Calculations on Sc3ZrO (space group P4/mmm) with r2SCAN yield a ⟨V_Bader⟩(Sc) of 14.8 Å^3, a ⟨V_Bader⟩(Zr) of 37.3 Å^3 and a ⟨V_Bader⟩(O) of 12.9 Å^3.
With r2SCAN+rVV10, we obtain for the 151Eu Mössbauer spectrum of Eu11Cd6Sb12 (space group C2/m) a site-averaged isomer shift δIS (rel. to EuF3) of -10.9 mm/s.
With HSE06, we obtain for CsKAgSb (space group P21/m) a theoretical direct band gap of 1.63 eV, a theoretical fundamental gap including spin–orbit effects of 1.48 eV and a theoretical Eg^dir (with SOC) of 1.59 eV.
Calculations on PdAg12Au3 (space group P4/mmm) with r2SCAN yield a color coordinate L* of 92, an a* value of -3, a b* of 17 and a chroma C* of 18.
With r2SCAN+rVV10 shifted to the HSE06 gap, we obtain for Ca(XeF2)4(AsF6)2 (space group P21) a direct absorption onset at α = 1 μm⁻¹ of 5.25 eV, a theoretical onset energy in excess of the band gap Eg of 0.47 eV, a direct absorption onset at α = 10 μm⁻¹ of 6.75 eV, a direct absorption coefficient at 589 nm of 0.00 per μm and a theoretical maximum power conversion efficiency of a 0.5 μm thick solar cell from direct absorption of 0.0 %.
With r2SCAN, we obtain for MgZrPt6 (space group P4/mmm) an average QTAIM charge of Mg of 1.65 e, an average QTAIM charge of Zr of 1.95 e and an average QTAIM charge of Pt of -0.60 e.
Calculations on CaYMg30O32 (space group P4/mmm) with r2SCAN yield a formation energy from the elements of -2.92 eV/atom.
Calculations on Ba2Ru2Si2C (space group C2/m) with r2SCAN yield an electronic DOS at the Fermi energy of 0.32 per eV per atom.